Calculated properties

We ran PBEsol+DMFT on the CrIr2(10-10) surface [P-62m, #189] (film thickness 6.2 Å) and found that its largest long-lived d-shell local moment in the paramagnetic state is 2.627 μB and its largest equal-time local magnetic moment of any d shell is 3.176 μB.
We ran PBEsol+DMFT on La2RhIn8 [P4/mmm, #123] and found that its largest long-lived d-shell local moment in the paramagnetic state is 0.033 μB and its largest equal-time local magnetic moment of any d shell is 1.136 μB.
When Co6Fe3Al2In [Immm] is calculated with PBEsol+DMFT, the largest long-lived d-shell local moment in the paramagnetic state is 2.590 μB and the largest equal-time local magnetic moment of any d shell is 2.791 μB.
When a substitutional Ag impurity at the Pd site in PdNiCuSn [Pmmm, #47] (12.5% Ag-doped) is calculated with PBEsol+DMFT, the largest long-lived d-shell local moment in the paramagnetic state is 0.077 μB and the largest equal-time local magnetic moment of any d shell is 0.965 μB.